Computed values

rev-vdW-DF2 gives the band of the rock of SiH2 bonded to C and Ge (mixed with the rock of CH3 bonded to Si; one mode per cell) at the reacting site after the step SiH3CH3(g) → SiH2CH3* + H* (at neighbouring atoms of two dimers in one row (bare Si and bare Ge)) on clean Si(001)-2×1 (2.4 nm² cell) (remark: not checked against measurements; the product may have lower forms) an IR intensity per cell with the field normal to the surface of 0.0 km/mol.
HSE06 predicts that a-SiO2/a-InGaZnO4 interface with a nearby oxygen vacancy (distance to interface 1 = 4.2 Å, in a-InGaZnO4, neighbors 1 × Ga, 2 × In, E_F − E_VBM(a-InGaZnO4) = 0, μ from the O2 molecule) (remark: one site in one model; a nearby site is lower; a lower state of another sort isn't counted; a lower structure may be missing; not checked against measurements) has an E^f (q = +2) of -1.74 eV.
ωB97X-D3(BJ) predicts that the insertion channel of the gas-phase SiF2 + GaF3 reaction leading to Ga(SiF3)F2 has a r(Ga···F) in the product (cleaved bond) of 3.28 Å, a residual Ga···F Mayer bond order in the product after cleavage of that bond of 0.00, a d(Ga–Si) of the new bond in the product of 2.37 Å, a Ga-Si Mayer BO (bond formed, product) of 0.91, a d(Si–F) of the new bond in the product of 1.58 Å and a Si-F Mayer BO (bond formed, product) of 1.18.
unimolecular rate theory on ωB97M-V//PBE0-D3(BJ) gives gaseous Ru(Me-amd)2(CO)2 (10 Pa in 100 Pa of N2, Me-amd: N,N'-dimethylacetamidinate) (remark: this method missed its lab check on main-group rates) a decadic logarithm of the maximum total rate coefficient for single-step unimolecular decomposition in s⁻¹ at 100 °C of -3.7, a decadic logarithm of the maximum total rate coefficient for single-step unimolecular decomposition in s⁻¹ at 200 °C of 1.1, a decadic logarithm of the maximum total rate coefficient for single-step unimolecular decomposition in s⁻¹ at 300 °C of 4.2, a decadic logarithm of the maximum total rate coefficient for single-step unimolecular decomposition in s⁻¹ at 400 °C of 6.2 and a temperature at which the upper bound on the total single-step unimolecular decomposition rate constant reaches 0.01 s⁻¹ of 130 °C.
HSE06 + Boltzmann transport with a constant mean free path gives hexagonal palladium silicide (relaxed using the r2SCAN functional) (remark: not checked against measurements) a transverse ordinary magnetoresistance Δρ/ρ_0 (three-axis mean, B × mean free path = 100 T·nm) of 1.8 %, a transverse ordinary magnetoresistance Δρ/ρ_0 (three-axis mean, B × mean free path = 1000 T·nm) of 50 %, a relative resistivity change from orbital motion in a longitudinal magnetic field, averaged over three axes at Bℓ = 100 T nm of 0.54 % and a relative resistivity change from orbital motion in a longitudinal magnetic field, averaged over three axes at Bℓ = 1000 T nm of 11 %.
a collision-limit estimate on r2SCAN-D4//PBE0-D3(BJ) gives the gas-phase reaction AsMe2(NiPr2) → AsMe2 + NiPr2 (remark: not checked against measurements) an upper-limit estimate of log10(k_∞ / s⁻¹) at T = 200 °C of -2.1, an upper-limit estimate of log10(k_∞ / s⁻¹) at T = 300 °C of 1.7 and an upper-limit estimate of log10(k_∞ / s⁻¹) at T = 400 °C of 4.4.
ωB97M-V//r2SCAN+rVV10 with a CCSD(T) cluster correction gives the etch step (*Ge)SiF3 + HF(g) → *GeH + SiF4(g) (HF breaking the last Si-Ge back bond; once the site has reacted with 2 HF) on Si0.5Ge0.5(100)-(2×1) with its dimer atoms each bearing one H (initial first coordination shell of one Si: F at 1.58, 1.59, 1.59 Å and Ge at 2.37 Å, in-plane cell area 1.22 nm²) (remark: r2SCAN+rVV10 missed its lab check on barriers; one random arrangement of the alloy) an E(TS) − E(adsorbed state) of 1.77 eV, an E_TS relative to the separated reactants of 1.52 eV and a reverse activation barrier relative to the adsorbed products of 3.20 eV.
r2SCAN predicts that an O atom (neighbours Ga at 2.04 Å (which has 5 O), Zn at 2.10 Å (5 O), In at 2.25 Å (5 O), In at 2.29 Å (5 O); 3.76 Å from the defect) at an O vacancy holding one H (charge -1; as H on metal; the missing O was bonded to 2 In and 2 Zn; nearest metals Zn at 1.9 Å, In at 2.0 Å, In at 2.5 Å, Zn at 2.8 Å and In at 3.5 Å) in amorphous phase of InGaZnO4 (270 K/ps quench) (remark: not checked against measurements; a learned potential made the glass; metals trap two of the electrons, and in HSE06 such forms are almost never as stable as charge +1; includes a lasting rearrangement of the glass; without the cell's charged background, about 0.2 eV higher per unit of positive charge; with the core hole its sign may differ) has an initial-state O 1s core-level shift (CLS) from the mean O binding energy in the defect-free film of -0.36 eV and an initial-state ΔBE(O 1s) vs. the same atom without the defect of -0.35 eV.
rev-vdW-DF2 predicts that H atom transfer from adsorbed CHNH to the Si-terminated TaSi2(10-12) surface, leaving HCN* (remark: the surface itself rearranges) has a N-H bond length in the transition state (breaking bond) of 1.48 Å, an absolute value of the transition-state imaginary frequency, frozen slab of 1313 cm^-1, a total net Bader charge of the adsorbed species in the TS geometry of -1.65 e and a zero-point energy correction to the forward activation energy of -0.20 eV.
rev-vdW-DF2 with HSE06 band edges predicts that a substitutional Si impurity at the C site (Si_C) in B4C (boron carbide) (#8) (substitutional 2a site bonded to 6 B, mean bond length at the site 1.74 Å, atoms exchanged with the pure elemental phases) (remark: not checked against measurements) has an energy of defect formation with the Fermi level at the gap centre of 1.44 eV and a favored charge state for the Fermi level at the gap center of 0.00 e.
PBEsol ΔSCF on r2SCAN+rVV10 geometries predicts that an O atom (in a molecule with no bond to the surface; bonded to C; accepting an H bond from O) of intact adsorbed hexafluoroacetylacetone (enol) on CH3-terminated amorphous SiO2 (4.1 Si-CH3 nm⁻²) (θ = 0.69 nm⁻²) (remark: not checked against measurements; one small patch, and a learned potential made the glass; at best metastable, as a reacted form is lower) has a core-level O 1s binding-energy shift (relative to O bonded to C in gaseous Hhfac) of -1.55 eV.
r2SCAN+rVV10 gives the etch step *AlF + *F → AlF2(g) (the Al is an adatom, and takes F from the terrace) on (110) surface of RuAl with 1.0 terrace F per nm² (1.00 nm² surface cell) (remark: r2SCAN+rVV10's magnetism here may be an artefact) a ΔE_ZPE for the activation barrier of -0.01 eV.